Calculated properties

Task: estimate the r2SCAN result for GaAs (space group F-43m) doped with 6.9×10²⁰ cm⁻³ Te occupying 3.12% of the As sublattice (periodic charge-neutral doping, pristine r2SCAN lattice constants, SOC not included) (remark: the same calculation in HSE06 missed its lab check; the sampled k-points may miss some valleys).
Answer: Fermi level relative to the valence band maximum 1.680 eV, increase in the optical absorption threshold energy 0.805 eV, electron Drude effective mass 0.199 m₀ and intraband plasma frequency 2.18 eV

Task: estimate the r2SCAN+rVV10//rev-vdW-DF2 result for the surface reaction Al(CH3)2Cl_ads → Al(CH3)2_ads + Cl_ads on single-crystal Cu(111) (remark: the same calculation in rev-vdW-DF2 missed its lab check).
Answer: activation energy (Ea) relative to the adsorbed reactant state 0.25 eV and transition-state energy relative to the gas-phase reactant -1.12 eV